Calculated properties

bare, unpassivated (110) RuAl, reacted SiF4 (split into F3Si (on Ru) and F (on Al and Ru)), θ = 1.00 nm⁻² by r²SCAN on r²SCAN+rVV10 geometries (remark: other products may be lower) -> work function after adsorption 5.65 eV
bare W(110), adsorbed product of the step AlMe3 → AlMe2* + Me*, coverage 0.88 per nm² by r²SCAN on r²SCAN+rVV10 geometries (remark: the product may have lower forms) -> work function after adsorption 4.35 eV